{"formula": "trigonal Mg2O3Zn", "sg": "P-3m1, no. 164", "case": "neutral oxygen vacancy (next to 3 Mg and 3 Zn), 24-atom supercell, elemental reference states", "xc": "r2SCAN+D3(BJ)-ATM", "ΔEf [eV]": 5.88}
{"formula": "cubic FeAl2O4 (iron aluminate)", "sg": "Fd-3m, no. 227", "case": "neutral lithium interstitial defect, 28-atom supercell, elemental reference states", "xc": "GGA-PBE", "remark": "doubtful: it includes the strain energy of another functional's geometry", "ΔEf [eV]": 1.46}
{"formula": "orthorhombic AlGa2InSb4", "sg": "Pmm2, no. 25", "case": "neutral aluminum self-interstitial, biaxially strained by -2.25% in the (100) plane (tetragonal {100}), cell of 32 atoms, relative to the elemental phases", "xc": "r²SCAN", "remark": "doubtful: it includes the strain energy of another functional's geometry", "ΔEf [eV]": 2.66}
{"formula": "rhombohedral Na2NbO6Ta", "sg": "R3, no. 146", "case": "neutral oxygen vacancy (site 2 of 2), 40-atom supercell, elemental reference states", "xc": "r²SCAN", "remark": "doubtful: it includes the strain energy of another functional's geometry", "ΔEf [eV]": 6.29}